Calculated properties

## yttrium ruthenium phosphide YRu4P3 in P4/mmm
r2SCAN meta-GGA results
resistivity times mean free path along worst axis: 13.8 ×10⁻¹⁶ Ω m²

## intermetallic Ti2VAl in P4/mmm
r2SCAN meta-GGA results
quadrupole coupling size (V): 2.96 MHz
highest NQR line (V): 0.635 MHz
field gradient Vzz (Al): -1.08 ×10²¹ V/m²
field gradient's asymmetry (Al): 0.00
quadrupole coupling size (Al): 3.82 MHz
highest NQR line (Al): 1.15 MHz

## Sc3PtO in Cmcm
r2SCAN meta-GGA results
volume: 16 Å³ per atom

## intermetallic MgPdAuSn in F-43m
r2SCAN meta-GGA results
states at the Fermi level: 0.25 per eV per atom

## strontium copper gold germanide Sr2Cu3AuGe4 in P-4m2
r2SCAN meta-GGA results
elastic constant (C11): 126 GPa
elastic constant (C12): 42.2 GPa
elastic constant (C13): 64.6 GPa
elastic constant (C33): 130 GPa
elastic constant (C44): 40.4 GPa
elastic constant (C66): 31.0 GPa

## strontium cadmium bismuth arsenide Sr2CdBiAs in Cmc2_1
r2SCAN shifted to the HSE06 gap + SOC results
calculated onset above band gap: 0.26 eV
onset of direct absorption at 10 per μm: 1.90 eV
direct absorption at 589 nm: 15 per μm
efficiency of an ideal solar cell 0.5 μm thick by direct absorption: 9.6 %

## ordered Hf0.5Ti0.5Au3 in Pmm2
r2SCAN meta-GGA results
mean spins with what they induce (Ti): 0.38 μB

## ordered AgTe0.5S1.5 in Cmc2_1
HSE06 hybrid DFT results
calculated band gap: 2.3 eV

## glaserite-type K1.5Na0.5MoO4 in P-3m1
r2SCAN meta-GGA results
electrons per atom (filled shells, K 3p): 6.0
band centre from the valence band top (filled shells, K 3p): -11.04 eV
electrons per atom (filled shells, Mo 4d): 3.5
band centre from the valence band top (filled shells, Mo 4d): -3.07 eV
electrons per atom (filled shells, O 2p): 4.9
band centre from the valence band top (filled shells, O 2p): -1.34 eV

## thallium yttrium bismuth selenide Tl3YBi2Se6 in C2/m
r2SCAN+rVV10 results
energy above hull: 2 meV/atom
cohesive energy: 3.60 eV/atom
density: 7.54 g/cm³
formation energy with spin-orbit coupling: -0.787 eV/atom

## HgSiAsH in P3m1
HSE06 hybrid DFT results
calculated band gap: 1.9 eV

## ordered YIn1.5Al1.5 in Pmmm
r2SCAN meta-GGA results
energy of formation: -0.4 eV per atom